Simulation summary

The reaction H2 → H* + H* on bare C54 TiSi2(001) surface (supercell area of 1.57 nm²) was studied in optB88-vdW//r²SCAN+rVV10 (remark: not checked against measurements; the slab has a lower form), where its reaction energy (from the separated reactants to the adsorbed products) equals -0.41 eV.
Within r²SCAN+rVV10//rev-vdW-DF2, the reaction TiBr4(g) + 3 Al(CH3)3(g) → Al3Ti(s) + 5/2 C2H6(g) + 4 CH3Br(g) (remark: this method missed its lab check, putting depositions too far uphill) is found to have an electronic reaction energy of 2.26 eV, a reaction free energy with each gas at 1 bar (200 °C) of 1.98 eV, a reaction free energy with each gas at 1 bar (300 °C) of 1.87 eV and a reaction free energy with each gas at 1 bar (400 °C) of 1.78 eV.
Within transition-state theory with Eckart tunneling on ωB97M-V//ωB97X-D3(BJ), the homogeneous gas reaction in which IrCl3 oxidatively adds HCl to afford IrHCl4 (remark: this method missed its lab check on rates; may be far slower at low pressure; strong spin-orbit coupling is left out) is found to have a log10 of the rate constant in cm³ molecule⁻¹ s⁻¹ (100 °C, high-pressure limit) of -16.0, a log10 of the rate constant in cm³ molecule⁻¹ s⁻¹ (200 °C, high-pressure limit) of -15.4, a log10 of the rate constant in cm³ molecule⁻¹ s⁻¹ (300 °C, high-pressure limit) of -15.0 and a log10 of the rate constant in cm³ molecule⁻¹ s⁻¹ (400 °C, high-pressure limit) of -14.7.
The reaction Si-N + NH3 → Si-NH2 + H-N of one molecule with one Si-N bond in a-SiOCN containing 11 at.% H (Si40O40N18C10H14 cell) (at one 1.77 Å bond picked as typical, with the attacked Si bonded to 1 O and 3 N, and the leaving N to 3 Si at angles of 119° and 122° to the bond, in the product) was studied in r²SCAN+rVV10 (remark: the glass is a bond-switching model), where its Bader charge of the attacked Si equals 3.10 e, its Bader charge of the leaving N equals -1.98 e, its Bader charge of the molecule's N equals -1.60 e and its Bader charge of the transferred H equals 0.45 e.
Within r²SCAN+rVV10 with PBEsol's Born charges and ε∞, a rutile TiO2 supercell (8 formula units) with 1 Al substituting for Ti and 1 F for O (most energetically favorable configuration examined, (110) film with 0% biaxial misfit strain, symmetry Cm, ideal rutile parent-cell axes a ≤ b, constant-strain monodomain response at 0 K) (remark: this method missed its lab check; the cell is polar, so this may be a frozen ferroelectric's response; undoped rutile TiO2 comes out much too soft) is found to have a lowest principal static permittivity of 71.1, a middle principal static permittivity of 79.5 and a highest principal static permittivity of 121.
Within r²SCAN, a Zn atom (bonded to 4 O at 1.90 to 2.06 Å) in a-InGaZnO4 model prepared by cooling at 3 K/ps (non-defective cell, melt-quench realization 1) (remark: such values missed their lab check; a learned potential made the glass) is found to have a quadrupole coupling C_Q of ⁶⁷Zn of -24.0 MHz and a field-gradient asymmetry η of 0.18.
Within rev-vdW-DF2//r²SCAN+rVV10, the reaction BH2* + H* → BH* + H2(g) (elimination from an adsorbed fragment; the group's H leaves with the other site's H, and its B atom bonds to that site) at two bonded surface atoms (Si-BH2 and Si-H) on otherwise H-terminated Si(110) (simulation cell of area 1.25 nm²) (remark: not checked against measurements) is found to have a reaction energy (to the separated products) of 1.76 eV, a reaction energy (to the adsorbed products, before desorption) of 1.71 eV and a desorption energy of the gaseous product of 0.04 eV.
Within transition-state theory on rev-vdW-DF2//r²SCAN+rVV10, the reaction SiMe3(NMe2) → SiMe3* + NMe2* (opening one of the surface's Si-O bonds; SiMe3(NMe2) = (dimethylamino)trimethylsilane) on α-cristobalite SiO2(101) with 4.9 Cl per nm² (1.63 nm² cell, gas at 10 Pa) (remark: this method missed its lab check on sticking probabilities; the product can fall back, so it assumes a further step that takes 1 s; with estimated vibrations) is found to have a log10 of the net rate per site in s⁻¹, ignoring competing reactions (150 °C) of -44.1, a log10 of the net rate per site in s⁻¹, ignoring competing reactions (250 °C) of -38.8, a log10 of the net rate per site in s⁻¹, ignoring competing reactions (350 °C) of -35.2 and a log10 of the net rate per site in s⁻¹, ignoring competing reactions (450 °C) of -32.5.
AlH(N(CH3)3) adsorbate on the Al-terminated (110) surface of Al3Ta was studied in optB88-vdW//rev-vdW-DF2 (remark: the same calculation in rev-vdW-DF2 missed its lab check), where its formation energy (against Al(s), CH4(g), NH3(g) and H2(g)) equals 1.75 eV.
The etch step (*Br)2(*O)2HfBr2 → the surface without it + HfBr4(g) (HfBr4 leaving; once the site has reacted with 4 HBr) on bare amorphous HfO2 surface (cell area 1.19 nm²) was studied in rev-vdW-DF2//r²SCAN+rVV10 (remark: not checked against measurements; one patch of a glass that a learned potential made; other bonds change too), where its reaction energy (to the separated products) equals 1.81 eV and its desorption energy of the gaseous product equals 1.61 eV.
Within HSE, a hydrogen interstitial defect (H_i) in bromellite (beryllium monoxide) (q = +1) (remark: its small supercell probably lowers the symmetry) is found to have a distance from H to O (the nearest O) of 0.96 Å, a distance from H to Be (the nearest Be) of 1.77 Å, a distance from H to Be (the 2nd to 3rd nearest Be) of 2.11 Å, a distance from H to Be (the 4th nearest Be) of 2.13 Å, a distance from H to O (the 2nd to 3rd nearest O) of 2.13 Å and a distance from H to O (the 4th nearest O) of 2.16 Å.
the aqueous cleavage of the Si-O bond of Si(OSi(OH)3)(OH)2-OSi(OH)3 (a cluster model of SiO2) by OH⁻ (3 further explicit waters, etchant at 1 mol/L, associative path) was studied in PBE0-D3(BJ)/SMD//B3LYP-D4 (remark: this method missed its lab check), where its Gibbs energy of the reactant complex relative to the separated reactants (25 °C) equals -48.0 kJ/mol, its Gibbs energy of the first transition state relative to the separated reactants (Si-O forms and H transfer, 25 °C) equals 4.5 kJ/mol, its Gibbs energy of the intermediate relative to the separated reactants (adduct, 25 °C) equals -5.1 kJ/mol, its Gibbs energy of the second transition state relative to the separated reactants (Si-O breaks, 25 °C) equals 14.3 kJ/mol and its Gibbs energy of the product complex relative to the separated reactants (25 °C) equals -31.9 kJ/mol.
thermal ALD of Mo3Si on Si-terminated Mo3Si(110) from MoOCl4, then SiH3CH3 (doses: 10 Pa for 2 s then 100 Pa for 10 s, with 5 s purges) was studied in a mean-field microkinetic model on r²SCAN+rVV10//rev-vdW-DF2 (worse than guessing on published processes) (remark: this model missed its lab check; some by-products' volatility is assumed; saturation is unsure, as dense layers rebuild the surface; no growth of Mo3Si, with solid SiO2 favoured; that may be false, as this functional puts deposition too far uphill; the amount may depend on the film's assumed reach), where its net Mo growth per cycle (300 °C) equals 0.00 atoms/nm² and its net Si growth per cycle (300 °C) equals 0.36 atoms/nm².
Within DLPNO-CCSD(T)/CBS//B3LYP-D4 plus ωB97M-V/SMD solvation, Si-Si bond cleavage in Si(SiH3)2(OH)-SiH3 (a cluster model of silicon) by HF2⁻ in aqueous solution (explicit solvation by 2 further H2O, 1 mol dm⁻³ etchant, by an associative mechanism) (remark: this method missed its lab check) is found to have a Gibbs energy of the reactant complex relative to the separated reactants (25 °C) of 19.5 kJ/mol, a Gibbs energy of the first transition state relative to the separated reactants (Si-F forms and 2 H transfers, 25 °C) of 68.7 kJ/mol, a Gibbs energy of the first intermediate relative to the separated reactants (adduct, 25 °C) of 39.7 kJ/mol, a Gibbs energy of the second transition state relative to the separated reactants (Si-Si breaks, 25 °C) of 80.6 kJ/mol, a Gibbs energy of the second intermediate relative to the separated reactants (with the bond broken and a new group on the center, 25 °C) of 77.7 kJ/mol and a Gibbs energy of the product complex relative to the separated reactants (25 °C) of -87.0 kJ/mol.
Within rev-vdW-DF2//r²SCAN+rVV10, SF6 adsorbed on amorphous Si3N4 with 4.3 NH2 and 4.3 NH per nm² (0.86 intact molecules per nm²) (remark: not checked against measurements; one small patch, and a learned potential made the glass; the surface is metastable, as it has a lower form) is found to have an adsorption energy (negative if bound) of -0.23 eV.
Within transition-state theory on rev-vdW-DF2//r²SCAN+rVV10, the ligand transfer F* + BCl3 → Cl* + BFCl2, which hands Cl to a top Ga atom (originally bonded to 5 F) on GaF3(01-12) at its fivefold site (cell area 2.01 nm²) (remark: r2SCAN+rVV10 missed its lab check on barriers; a lower path may exist; the products lie above the transition state; the saddle may be that of another motion) is found to have a log10 of the rate constant of crossing the barrier in s⁻¹ (from the adsorbed state, 150 °C) of 11.3, a log10 of the rate constant of crossing the barrier in s⁻¹ (from the adsorbed state, 250 °C) of 11.7 and a log10 of the rate constant of crossing the barrier in s⁻¹ (from the adsorbed state, 350 °C) of 11.9.
An O atom (of a hydroxyl; neighbours Ga at 1.87 Å (which has 4 O), Zn at 1.96 Å (4 O); H at 0.999 Å; 1.0 Å from the defect) at interstitial H (charge -1; as a hydroxyl; nearest metals Ga at 2.4 Å, Zn at 2.6 Å, Zn at 2.8 Å, In at 2.9 Å and Ga at 3.0 Å) in amorphous In-Ga-Zn oxide (In:Ga:Zn = 4:2:3) was studied in r²SCAN (remark: such values missed their lab check; a learned potential made the glass; metals trap two of the electrons, and in HSE06 such forms are almost never as stable as charge +1), where its quadrupole coupling C_Q of ¹⁷O equals 5.24 MHz and its field-gradient asymmetry η equals 0.71.
Si on Ti's site in a stack of monoclinic HfO2(001) between Ti3AlC(001) electrodes (in the electrode's outer plane at interface 1, at a site bonded to 4 Al + 1 C + 1 O, 7.5×10¹³ per cm²) was studied in HSE (remark: one site in one model; includes another atom's leaving its site; run without spin; a hybrid's energy for a metal is a doubtful reference; not checked against measurements), where its formation energy at the electrode's Fermi level (against Si and hcp Ti) equals 1.74 eV.
One N2 molecule in fluorosilicate glass (SiOF) with 7% F (modelled as Si36F8O68) (at one cell's bottleneck, in a ring of 8 Si and 8 O atoms, centred 2.42 Å from the nearest atom of the undisturbed glass, closest contact N to O 2.73 Å) was studied in PBE0-D3(BJ) on r²SCAN+rVV10 geometries (remark: not checked against measurements; the glass is a bond-switching model), where its barrier to permeation (highest point of the easiest path through the glass, relative to the free gas) equals 0.36 eV and its barrier to diffusion (highest point of the easiest path through the glass, relative to the lowest site) equals 0.62 eV.
the H2SO4-assisted Si-O hydrolysis step in aqueous etching of SiO2 (modeled by the SiF3-OSi(OH)3 cluster) (3 additional explicit water molecules, 1 M preassociated etchant, associative pathway) was studied in ωB97M-V/C-PCM//B3LYP-D4 (remark: this method missed its lab check), where its Gibbs energy of the product complex relative to the separated reactants (25 °C) equals 38.0 kJ/mol.
O2 adsorbed on Ru(0001), with a full layer of H in fcc hollows (coverage 0.99 per nm², intact) was studied in r²SCAN+rVV10 (remark: at best metastable, as a reacted form is lower in r2SCAN+rVV10; a bond of the surface opens), where its deformation energy of the surface equals 1.03 eV, its deformation energy of the adsorbate equals 0.95 eV, its interaction energy of the deformed adsorbate and surface equals -2.62 eV, its nonlocal dispersion term of the adsorption energy equals -0.21 eV, its zero-point energy change on adsorption equals 0.06 eV and its highest harmonic wavenumber of the adsorbate equals 850 cm-1.
The reaction MoCl5 → MoCl4* + Cl* at a full inhibitor layer of benzotriazole (bound by benzotriazole + OH* → C6H4N3* + H2O; 3.6 per nm²), less one molecule per cell, on amorphous Al2O3 with 7.2 OH per nm² (1.11 nm² cell) was studied in r²SCAN+rVV10 (remark: an unconfirmed saddle; one patch of a glass that a learned potential made; the slab has a lower form), where its reacting Mo-O distance at the transition state equals 1.99 Å, its reacting Cl-Al distance at the transition state equals 2.45 Å, its reacting Mo-Cl distance at the transition state equals 2.55 Å and its reacting O-Al distance at the transition state equals 2.10 Å.
*CH2CNCH2 → *CH2NCCH + *H on the Ni/Si-terminated NiSi(111) facet was studied in harmonic transition-state theory on r²SCAN+rVV10//rev-vdW-DF2 (remark: the same calculation in rev-vdW-DF2 missed its lab check on barriers; the surface itself rearranges), where its log10 of the forward rate constant in s⁻¹ (200 °C) equals 4.7, its log10 of the forward rate constant in s⁻¹ (300 °C) equals 6.2 and its log10 of the forward rate constant in s⁻¹ (400 °C) equals 7.2.
Within transition-state theory on rev-vdW-DF2//r²SCAN+rVV10, the reaction MoCl5 → MoCl4* + Cl* at a full inhibitor layer of ethanol (bound by EtOH → C2H5O* + ½ H2; 6.7 per nm²) on bare (100) face of TiN (lateral cell area 1.78 nm², under 10 Pa of gas) (remark: not checked against measurements; an unconfirmed saddle; each molecule is taken to wait as the bound ion; the adsorbed precursor is ionized, so this holds only at about one per cell; with estimated vibrations) is found to have a Arrhenius activation energy of the reaction from the adsorbed state (400 °C) of 1.18 eV, a log10 of the rate constant of the reaction from the adsorbed state in s⁻¹ (400 °C) of 1.9 and a log10 of the forward rate per site in s⁻¹, ignoring the reverse reaction (400 °C) of -2.7.
the SiHFBr⁻ + I dissociation channel of electron attachment to an isolated SiHFBrI molecule was studied in r²SCAN-D4//ωB97X-D3(BJ) (remark: not checked against measurements), where its thermochemical threshold energy at 0 K equals 1.12 eV.
Within r²SCAN+rVV10, SiI4 adsorbate on the clean (110) surface of molybdenum (coverage 0.89 per nm², reacted: split into Si (on Mo) and 4 × I (on Mo), 4 I-Si bonds opened) is found to have a shortest bond from adsorbate Si to surface Mo of 2.47 Å and a shortest bond from adsorbate I to surface Mo of 2.79 Å.
The reaction Ru(EtCp)2 → C14H17Ru* + H* (by C-H scission; Ru(EtCp)2 = bis(ethylcyclopentadienyl)ruthenium) on bare W(110) (1.13 nm² cell) was studied in r²SCAN+rVV10 (remark: not checked against measurements), where its reaction energy (from the separated reactants to the adsorbed products) equals -5.04 eV.
polar orthorhombic (Pca21) HfO2 with Sc on 12.5% of the cation sites and compensating vacancies on 3.12% of the O sites (ε_biax = -2%, (001) film, one Hf28Sc4O62 SQS, monodomain, axes: 1 long, 3 along P (P = 0 in fluorite)) was studied in DFT-LDA (remark: not checked against measurements), where its elastic constant C44 equals 83 GPa, its elastic constant C55 equals 85 GPa and its elastic constant C66 equals 127 GPa.
A chromium substitutional on silicon (Cr_Si) in zinc-blende GeSi (ordered configuration, charge state 0, spin S = 2/2, n_def = 1 × 10²⁰ cm⁻³) was studied in HSE06 (partly with r²SCAN force constants) + T-matrix and Boltzmann transport (remark: the same calculation in r2SCAN missed its lab check; leaves out scattering by the defect's spin or reorientation; from a small supercell, whose images affect the defect strongly; the real, disordered material conducts heat much less well), where its lattice thermal conductivity at 300 K (free paths limited by boundaries to 20 nm) equals 7.68 W/(m K), its lattice thermal conductivity at 300 K (free paths limited by boundaries to 100 nm) equals 14.9 W/(m K) and its lattice thermal conductivity at 300 K (free paths limited by boundaries to 1000 nm) equals 25.6 W/(m K).
Within r²SCAN, an O atom (bonded to 1 In and 3 Zn; 3.52 Å from the defect) at an O vacancy holding one H (charge -1; as H on metal; the missing O was bonded to 1 In and 3 Zn; nearest metals In at 1.4 Å, Zn at 1.8 Å, Zn at 2.1 Å, Zn at 2.7 Å and Zn at 3.3 Å) in amorphous indium-zinc oxide (1:3 In:Zn) (remark: not checked against measurements; a learned potential made the glass; it may ionize in a larger cell; metals trap two of the electrons, and in HSE06 such forms are almost never as stable as charge +1; without the cell's charged background, about 0.2 eV higher per unit of positive charge; with the core hole its sign may differ) is found to have an initial-state O 1s binding-energy shift (relative to its element's mean in the defect-free film) of -0.23 eV and an initial-state O 1s binding-energy shift (relative to the same atom without the defect) of -0.14 eV.
the reaction BF* + H* → HF* + B* on Ir(211) was studied in optB88-vdW//rev-vdW-DF2 (remark: not checked against measurements), where its reaction energy (each species adsorbed separately) equals 1.83 eV.
Within rev-vdW-DF2, the reaction 13/4 IrSi(s) + [IrCl3]2(g) → 7/4 Ir3Si(s) + 3/2 SiCl4(g) (remark: this method missed its lab check, putting depositions too far uphill) is found to have an electronic reaction energy of -6.46 eV, a reaction free energy with each gas at 1 bar (200 °C) of -6.62 eV, a reaction free energy with each gas at 1 bar (300 °C) of -6.64 eV and a reaction free energy with each gas at 1 bar (400 °C) of -6.67 eV.